Computed values

We ran DFT-PBEsol on Cd5ZnS3Se3 (P3m1) and found that its bulk modulus is 58 GPa. We ran SevenNet-l3i5 (machine-learned potential) on RbAgSe (F-43m) and found that its frequency of the lowest Γ-point optical mode (negative values denote imaginary frequencies) is -45.38 cm⁻¹.